Computed values

## Rh2SnPb3 [Fmm2]
HSE results
theoretical bandgap: 0.00 eV